First-principles data

Task: estimate the HISS result for the (110) facet of orthorhombic Al2Fe3B2 (Cmmm) (11.4 Å slab).
Answer: magnetization M 0.80 μ_B/atom

Q: What does PBEsol give for the (10-10) facet of hexagonal AlMn3Nb2 (P63/mmc) (8.3 Å slab)?
A: The magnetization M is 0.41 μ_B/atom.

Task: estimate the PBEsol result for the (100) facet of monoclinic Ni3Fe2Mn (C2/m) (14.9 Å slab) (remark: doubtful).
Answer: magnetization M 1.00 μ_B/atom

Task: estimate the HSE06 result for a (11-20) film of Pd2ZrLaSb2 (thickness ≈ 9 Å, indices referred to the ordered cell, Gd substituted for the outermost La).
Answer: magnetization M 0.75 μ_B/atom

Q: What does WC give for tetragonal RhCs2F4Cl2 (I4/mmm)?
A: The magnetization M is 0.11 μ_B/atom.

Task: estimate the PBEsol result for Ru2Ge3 (I4/mmm).
Answer: magnetization M 0.17 μ_B/atom

Q: What does HSE06 give for the (010) surface of FeTa2O6 (C2/m) (5.6 Å film)?
A: The magnetization M is 0.44 μ_B/atom.

Task: estimate the PBEsol result for tetragonal Ni4Pd (I4/mmm).
Answer: magnetization M 0.58 μ_B/atom

Task: estimate the r2SCAN result for cubic Fe (iron) (Fm-3m) (remark: doubtful).
Answer: magnetization M 2.61 μ_B/atom
When Fe (Im-3m) is measured, the saturation moment per atom is 2.217 μB.

Task: estimate the r2SCAN result for the (100) facet of tetragonal NiRb3O2 (P42/mnm) (12.5 Å slab).
Answer: magnetization M 0.21 μ_B/atom

Q: What does PBEsol give for the (001) surface of Ir2Co (I4/mmm) (10.9 Å film)?
A: The magnetization M is 0.42 μ_B/atom.

Q: What does r2SCAN give for RhNiCu2 (R-3m)?
A: The magnetization M is 0.23 μ_B/atom.